DFT results

TiLaGe (space group P4/nmm, #129) / DFT (PBEsol) (remark: doubtful) / magnetic moment 0.04 μB/atom
Sc2S3 (space group Fddd), (010) surface, 10.3 Å film / r2SCAN+rVV10 / surface energy 0.69 J m-2
AlHg2KS4 (001) (space group I222, #23), 12.7 Å film / DFT (LDA) / ionization potential (IP) 6.21 eV
Sn2HgBi2 (space group P-1), (001) surface, 11.5 Å film / HSE12 / electronic density of states near the Fermi level (within about 0.2 eV) 0.450 states/eV per atom